Within r2SCAN+rVV10, Hg4 Mn1 Se1 Te4 [I-4, no. 82] is found to have a total magnetic moment per atom of 0.0 Bohr magnetons per atom.

Within DFT-r2SCAN, In6S7 [P21/m] is found to have a total magnetic moment per atom of 0.0 Bohr magnetons per atom.

α-TiNI [Pmmn, no. 59] was studied in r2SCAN+rVV10, where its total magnetic moment per atom equals 0.0 Bohr magnetons per atom.

Within DFT-r2SCAN, B6 Ba6 Ca1 Hf1 O18 [R-3, no. 148] is found to have a total magnetic moment per atom of 0.0 Bohr magnetons per atom.

B1 Er1 Ni2 [P6222, no. 180] was studied in DFT-r2SCAN (remark: 4f moments left out), where its total magnetic moment per atom equals 0.0 Bohr magnetons per atom.

As4 Ge1 Hg2 Sn1 [I-4, no. 82] was studied in r2SCAN+rVV10, where its total magnetic moment per atom equals 0.0 Bohr magnetons per atom.

Within r2SCAN+rVV10, Ta3In [Pm-3n] is found to have a total magnetic moment per atom of 0.0 Bohr magnetons per atom.

Within r2SCAN+rVV10, pyrochlore Ca2Sb2O7 is found to have a total magnetic moment per atom of 0.0 Bohr magnetons per atom.